Computed values

Q: What does PET-MAD-S 1.6 (machine-learned potential) give for the zirconium selenide Zr₃Se₂ (I4/mmm)?
A: The E_form is -1.22 eV per atom.

Task: estimate the DFT (PBEsol) result for the Y-Zn-Ga compound YZn₂Ga₂ (Fmmm).
Answer: mean density of states in a window of roughly ±0.4 eV centred on EF 0.258 states/eV per atom

Task: estimate the optB86b-vdW result for neutral antisite silver on the nickel sublattice (next to 6 Te) in nickel silver telluride Ni₂AgTe₃ (P-3m1) (36-atom cell, from the pure elements) (remark: doubtful: it includes the strain energy of another functional's geometry).
Answer: ΔEf 0.45 eV

Q: What does hybrid DFT (HSE06) give for the Ni-Cu compound Ni₅Cu₂ (C2/m) (remark: doubtful: the run may have ended in a false, metastable or unconverged electronic or spin state)?
A: The spin polarization near EF is -16.75 %.